Simulation summary

At the r²SCAN level, the (001) surface of Rh2CoSn (I4/mmm, No. 139) (terminated by 2 Rh over CoSn and, on the other side, terminated by CoSn over 2 Rh) shows an average surface energy of the two slab faces of 2.10 J m-2 and a half the trace of the mean surface stress tensor (tensile positive) of 2.2 N/m.

At the r²SCAN level, the (100) surface of HfNiCuIn (F-43m, No. 216) (terminated by a half layer of NiCu over HfIn) shows an average surface energy of the two slab faces of 2.06 J m-2 and a half the trace of the mean surface stress tensor (tensile positive) of 1.8 N/m.

At the r²SCAN level, the (100) surface of Hf2TiPd4As4 (Pm, No. 6) (terminated by Ti over Pd and, on the other side, terminated by Pd over As, As, Pd, Hf, Hf, Pd, As, As, Pd and Ti) shows an average surface energy of the two slab faces of 1.15 J m-2 and a half the trace of the mean surface stress tensor (tensile positive) of -1.4 N/m.

According to r²SCAN, the (0001) surface of Ti6O (P-31c, No. 163) (terminated by O over 3 Ti and, on the other side, terminated by 3 Ti over 3 Ti) has an average surface energy of the two slab faces of 2.14 J m-2 and a half the trace of the mean surface stress tensor (tensile positive) of 0.6 N/m.

According to r²SCAN, the (001) surface of La3Fe2O10 (C2/m) (ending in 2 O over Fe and, on the other side, ending in O over O and 2 La) has an average surface energy of the two slab faces of 0.83 J m-2 and a half the trace of the mean surface stress tensor (tensile positive) of 1.1 N/m.

At the r²SCAN level, the (001) surface of Sc6InS4 (Cmcm) (ending in Sc over S and, on the other side, ending in S over Sc) shows an average surface energy of the two slab faces of 1.22 J m-2 and a half the trace of the mean surface stress tensor (tensile positive) of 0.5 N/m.

According to r2SCAN+rVV10, the (001) surface of Ag2HgSnSe2S2 (Fmm2, No. 42) (terminated by a half layer of Ag over 2 S and, on the other side, terminated by a half layer of Ag over 2 Se) has an average surface energy of the two slab faces of 0.36 J m-2 and a half the trace of the mean surface stress tensor (tensile positive) of 0.1 N/m.

According to r²SCAN, the (10-11) surface of Ca4RuO6 (R-3c, No. 167) (terminated by O over 2 Ca and, on the other side, terminated by Ca over O) has an average surface energy of the two slab faces of 1.24 J m-2 and a half the trace of the mean surface stress tensor (tensile positive) of 0.7 N/m.

According to r2SCAN+rVV10, the (100) surface of CuInSe2 (P-4m2, No. 115) (terminated by CuSe over InSe and, on the other side, terminated by InSe over CuSe) has an average surface energy of the two slab faces of 0.69 J m-2 and a half the trace of the mean surface stress tensor (tensile positive) of 0.7 N/m.

At the r²SCAN level, the (100) surface of Cu6SnWSe8 (F-43m, No. 216) (terminated by a half layer of Cu2Sn over 4 Se) shows an average surface energy of the two slab faces of 0.49 J m-2 and a half the trace of the mean surface stress tensor (tensile positive) of 0.4 N/m.

According to r2SCAN+rVV10, the (101) surface of chalcopyrite CdSnAs2 (I-42d, No. 122) (terminated by As over Cd, As and Sn and, on the other side, terminated by Cd over As and Sn) has an average surface energy of the two slab faces of 0.82 J m-2 and a half the trace of the mean surface stress tensor (tensile positive) of 1.3 N/m.

At the r²SCAN level, the (110) surface of Y3Ir2 (I4/mcm) (ending in 2 Ir (out of YIr2) over 4 Y, 4 Y and Y8Ir10 and, on the other side, ending in Ir over Y (out of YIr2) and 2 Ir) shows an average surface energy of the two slab faces of 1.36 J m-2 and a half the trace of the mean surface stress tensor (tensile positive) of 1.4 N/m.